DFT results

At the r2SCAN, intrinsic part, bands filled at 300 K level, PaH (Fm$\bar{3}$m, #225) shows a spin Hall conductivity in r2SCAN of 181 ħ/e S/cm and a spin Hall conductivity in r2SCAN with the spin along its own flow of 0 ħ/e S/cm.

According to r2SCAN, intrinsic part, bands filled at 300 K, HfTaN (P3m1, #156) has a spin Hall conductivity in r2SCAN of -500 ħ/e S/cm and a spin Hall conductivity in r2SCAN with the spin along its own flow of 86 ħ/e S/cm.